## cubic Laves phase LaRh2
r2SCAN results
computed bandgap: 0.0 eV
experiment: band gap 0 eV (a metal, no gap)

## γ-iron(II) orthosilicate (Fd-3m, cubic)
HSE06 results
computed bandgap: 3.1 eV

## NbVO5 (Pnma, orthorhombic)
DD-r2SCANH with spin-orbit coupling results
computed bandgap: 3.9 eV

## ScIn3S6 (R3, rhombohedral)
r2SCAN results
computed bandgap: 1.9 eV

## ordered Rb0.5Li0.5Cl (Cmcm, orthorhombic)
HSE06 results
computed bandgap: 6.6 eV

## Ga2TeS2 (I4_1md, tetragonal)
r2SCAN+rVV10 results
computed bandgap: 2.4 eV

## LuWO4 (P2/c, monoclinic)
r2SCAN+U+rVV10 results
computed bandgap: 1.5 eV

## Eu2MgH6 (P-3m1, trigonal)
HSE06 results
computed bandgap: 1.8 eV